crystal  symmetry  case  theory  result  experiment
Ti$_4$CrWAl$_4$  No. 83  -  r2SCAN  density of states within about 0.4 eV of the Fermi level 0.630 states/eV per atom; spin polarisation near the Fermi level -18.40 %; largest spin moment on one atom 3.653 μB  -
PbAt$_2$  -  freestanding sheet, 2L, θ = 180°, At atop At  HSE06  calculated band gap 2.48 eV  -
Sn$_4$SPoTe$_2$  No. 42  -  r2SCAN  volume 32.3 Å³ per atom  -
SrCaPd$_4$Al$_2$  No. 25  superlattice, 1/1 stacking  r2SCAN  mean distance from Ca to its 14 nearest neighbours 3.382 Å  -
Pt$_6$AgAu  No. 123  superlattice, 1/1 stacking  r2SCAN  formation energy 0.03 eV per atom  -
TiRhNi$_4$  No. 216  -  optB88-vdW  density of states within about 0.4 eV of the Fermi level 1.472 states/eV per atom  -
alpha-FeSi$_2$  -  -  SCAN  reflectance at 589 nm 45.77 %; refractive index at 589 nm 4.162; extinction coefficient at 589 nm 2.013; refractive index at 193 nm 2.437; extinction coefficient at 193 nm 3.185  FeSi2 (phase not stated): refractive index 5.5 (at 1000 nm, 298 K, approximate)
U2AsPS2  P4/nmm  1 + 1 superlattice  HSE06  magnetic moment 0.80 μB per atom  -